DFT results

## hexagonal CaBeSi (P6$_3$/mmc)
r2SCAN results
ρ: 2.25 g/cm³
cohesive energy (E$_{coh}$): 3.91 eV atom⁻¹
electronic density of states at the Fermi level N(E$_F$): 0.211 per eV per atom

## trigonal ordered Cd$_{0.5}$Zn$_{0.5}$CO$_3$ (P$\bar{3}$)
r2SCAN results
ρ: 4.76 g/cm³
cohesive energy (E$_{coh}$): 5.02 eV atom⁻¹

## rhombohedral AgNbO$_3$ (R3c)
r2SCAN+rVV10 results
ρ: 6.81 g/cm³
E$_{hull}$ (compound itself excluded from the hull): -6 meV per atom
cohesive energy (E$_{coh}$): 5.82 eV atom⁻¹
experiment: AgNbO3 (phase not stated): density = 6.8 g/cm³ (theoretical (X-ray) density)

## γ-SnF2 (P41212)
r2SCAN+rVV10 results
ρ: 5.00 g/cm³
E$_{hull}$ (compound itself excluded from the hull): 9 meV per atom
cohesive energy (E$_{coh}$): 4.18 eV atom⁻¹
experiment: SnF2 (C2/c): cohesive energy = 3.81 eV per atom (heats of formation); SnF2 (monoclinic, C2/c): density = 4.87 g/cm³ (293 K)

## rhombohedral KAcS$_2$ (R$\bar{3}$m)
r2SCAN results
ρ: 4.39 g/cm³
E$_{hull}$ (compound itself excluded from the hull): -98 meV per atom
cohesive energy (E$_{coh}$): 4.76 eV atom⁻¹

## Zn4PTe2I (I-4)
r2SCAN results
ρ: 5.18 g/cm³
E$_{hull}$ (compound itself excluded from the hull): 14 meV per atom
cohesive energy (E$_{coh}$): 2.38 eV atom⁻¹

## monoclinic Ca$_3$PdO$_4$ (C2/m)
r2SCAN results
ρ: 4.53 g/cm³
E$_{hull}$ (compound itself excluded from the hull): 90 meV per atom
cohesive energy (E$_{coh}$): 5.22 eV atom⁻¹

## monoclinic TaI$_2$ClF$_6$ (Cc)
rev-vdW-DF2 results
ρ: 4.06 g/cm³
E$_{hull}$ (compound itself excluded from the hull): 20 meV per atom

## Rh3H8 (I4/mmm)
r2SCAN results
ρ: 7.15 g/cm³
E$_{hull}$ (compound itself excluded from the hull): -31 meV per atom
cohesive energy (E$_{coh}$): 3.21 eV atom⁻¹
electronic density of states at the Fermi level N(E$_F$): 0.14 per eV per atom

## rhombohedral Ca$_4$PH$_3$I$_2$ (R$\bar{3}$m)
r2SCAN results
ρ: 3.38 g/cm³
E$_{hull}$ (compound itself excluded from the hull): 38 meV per atom
cohesive energy (E$_{coh}$): 3.33 eV atom⁻¹

## orthorhombic KAgCl$_2$ (Pmn2$_1$)
PBEsol results
ρ: 3.61 g/cm³

## cubic LiScAuAl (F$\bar{4}$3m)
r2SCAN results
ρ: 6.98 g/cm³
E$_{hull}$ (compound itself excluded from the hull): -78 meV per atom
cohesive energy (E$_{coh}$): 3.86 eV atom⁻¹

## orthorhombic Ti$_2$O$_3$ (Cmcm)
r2SCAN+rVV10 results
ρ: 5.06 g/cm³
E$_{hull}$ (compound itself excluded from the hull): 94 meV per atom
cohesive energy (E$_{coh}$): 6.82 eV atom⁻¹
electronic density of states at the Fermi level N(E$_F$): 0.14 per eV per atom
experiment: Ti2O3 (R-3c): density = 4.574 g/cm³ (X-ray), cohesive energy = 6.666 eV per atom

## CsLi2Cl3 (Pbcn)
r2SCAN+rVV10 results
ρ: 2.78 g/cm³
E$_{hull}$ (compound itself excluded from the hull): 1 meV per atom
cohesive energy (E$_{coh}$): 3.52 eV atom⁻¹

## monoclinic HBO$_2$ (P2$_1$)
PBEsol results
ρ: 2.66 g/cm³
experiment: HBO2 (metaborite, cubic, P-43n): density = 2.489 g/cm³ (calculated from X-ray cell)

## hexagonal K$_3$GeClF$_6$ (P6$_3$mc)
r2SCAN results
ρ: 2.94 g/cm³
E$_{hull}$ (compound itself excluded from the hull): 40 meV per atom
cohesive energy (E$_{coh}$): 4.00 eV atom⁻¹

## rhombohedral Ge$_2$SbTe$_2$I$_3$ (R3m)
r2SCAN+rVV10 results
ρ: 5.59 g/cm³
E$_{hull}$ (compound itself excluded from the hull): 23 meV per atom
cohesive energy (E$_{coh}$): 2.74 eV atom⁻¹

## Rb2GeBr6 (Fm-3m)
r2SCAN results
ρ: 4.08 g/cm³
E$_{hull}$ (compound itself excluded from the hull): 21 meV per atom
cohesive energy (E$_{coh}$): 2.74 eV atom⁻¹

## MgAl2Ge2 (P-3m1)
r2SCAN results
ρ: 3.78 g/cm³
cohesive energy (E$_{coh}$): 3.46 eV atom⁻¹
electronic density of states at the Fermi level N(E$_F$): 0.091 per eV per atom

## orthorhombic Ca$_2$Hg (Pnma)
r2SCAN+rVV10 results
ρ: 5.07 g/cm³
E$_{hull}$ (compound itself excluded from the hull): -15 meV per atom
cohesive energy (E$_{coh}$): 2.17 eV atom⁻¹
electronic density of states at the Fermi level N(E$_F$): 0.80 per eV per atom

## tetragonal Y$_5$Se$_4$ (I4/m)
PBEsol results
ρ: 5.67 g/cm³
electronic density of states at the Fermi level N(E$_F$): 0.59 per eV per atom

## KPb3SbTe5 (R3m)
r2SCAN+rVV10 results
ρ: 6.75 g/cm³
E$_{hull}$ (compound itself excluded from the hull): 3 meV per atom
cohesive energy (E$_{coh}$): 3.09 eV atom⁻¹

## tetragonal ordered Mg$_{0.5}$Zn$_{0.5}$O (I4$_1$/amd)
PBE results
ρ: 5.11 g/cm³
E$_{hull}$ (compound itself excluded from the hull): 69 meV per atom
cohesive energy (E$_{coh}$): 4.20 eV atom⁻¹

## tetragonal YCu$_2$H (P4/nmm)
PBE results
ρ: 6.33 g/cm³
E$_{hull}$ (compound itself excluded from the hull): 84 meV per atom
cohesive energy (E$_{coh}$): 3.69 eV atom⁻¹
electronic density of states at the Fermi level N(E$_F$): 0.40 per eV per atom

## monoclinic RbBiS$_2$ (C2/c)
r2SCAN+rVV10 results
ρ: 4.63 g/cm³
E$_{hull}$ (compound itself excluded from the hull): 59 meV per atom
cohesive energy (E$_{coh}$): 3.26 eV atom⁻¹

## triclinic LiCo$_2$FeO$_6$ (P1)
r2SCAN+U results
ρ: 5.04 g/cm³
E$_{hull}$ (compound itself excluded from the hull): 114 meV per atom

## defect stannite HgIn$_2$Te$_4$
r2SCAN+rVV10 results
ρ: 6.38 g/cm³
E$_{hull}$ (compound itself excluded from the hull): -23 meV per atom
cohesive energy (E$_{coh}$): 2.67 eV atom⁻¹
experiment: HgIn2Te4 (defect chalcopyrite, I-4): density = 6.34 g/cm³ (298 K)

## Rb2NbO2N (Cmce)
r2SCAN+rVV10 results
ρ: 4.14 g/cm³
E$_{hull}$ (compound itself excluded from the hull): -14 meV per atom
cohesive energy (E$_{coh}$): 5.11 eV atom⁻¹

## LaAlH6 (R-3)
r2SCAN results
ρ: 3.71 g/cm³

## CdGeO3 (R-3c)
r2SCAN results
ρ: 7.52 g/cm³
E$_{hull}$ (compound itself excluded from the hull): 90 meV per atom
cohesive energy (E$_{coh}$): 4.25 eV atom⁻¹
experiment: CdGeO3 (diopside type, C2/c): density = 5.7 g/cm³ (direct density measurement)

## cubic PdAsS (P2$_1$3)
r2SCAN+rVV10 results
ρ: 6.67 g/cm³
E$_{hull}$ (compound itself excluded from the hull): -61 meV per atom
cohesive energy (E$_{coh}$): 3.96 eV atom⁻¹
electronic density of states at the Fermi level N(E$_F$): 0.48 per eV per atom

## Cs2Nb3Sn5I (R-3m)
r2SCAN results
ρ: 5.15 g/cm³
E$_{hull}$ (compound itself excluded from the hull): 107 meV per atom
cohesive energy (E$_{coh}$): 3.87 eV atom⁻¹
electronic density of states at the Fermi level N(E$_F$): 0.41 per eV per atom